PBE gives Ta2O5 in Cmmm (+4.5% biaxial strain in the (001) plane) (remark: doubtful) a me* of 0.43 m_e.
PBE gives O9Pb3Ti2Zr in Pm (-0.8% biaxial strain parallel to (010)) (remark: doubtful) a me* of 1.16 m_e.
SCAN gives GaN3ScY in Imm2 (lattice fixed to that of YScAlN3) a me* of 0.37 m_e.
LAK gives ordered Sn0.25Si0.75O2 in Immm a me* of 0.36 m_e.
PBE gives cubic perovskite potassium nickel trifluoride (+1.2% [110] uniaxial strain) (remark: doubtful) a me* of 2.28 m_e.
PBE predicts that ZrTi2GeO8 in P2 (+3% uniaxial strain along [010], other dimensions held) has a me* of 1.14 m_e.
PBEsol gives ordered Sn0.5Ge0.5Se0.5Te0.5 in R3m (applied [0001]–[1-100] shear of +3.38%) (remark: doubtful: the gap is so narrow that the bands may be inverted) a me* of 0.17 m_e.
PBE+D3(BJ) predicts that rocksalt rubidium bromide has a me* of 0.37 m_e.
GLLB-SC predicts that ordered Ga1.5Al0.5O3 in Cm has a me* of 0.32 m_e.
PBEsol predicts that ZrSnSSe3 in P3m1 (+2.4% biaxial strain in the (0001) plane, other dimensions held) has a me* of 0.44 m_e.
PBEsol gives TiSiO4 in Pmn21 a me* of 1.16 m_e.
LDA predicts that HgZnS2 in P3m1 has a me* of 0.07 m_e.